[r2SCAN+rVV10] tetragonal Mg1 Ni1 P1 (space group P4/nmm), (100) facet, 5.6 Å film: electron work function = 4.25 eV
[optB88-vdW] monoclinic Ir2 La5 (space group C2/c), (001) facet, 3.6 Å film: electron work function = 1.80 eV
[r²SCAN] monoclinic Al6 Co3 Ni2 Rh1 (space group C2/m), (001) facet, 12.2 Å film (remark: doubtful): electron work function = 4.84 eV
[PBEsol] MoSi2-type Ti2Pd (space group I4/mmm), (101) surface, 5.9 Å film: electron work function = 3.62 eV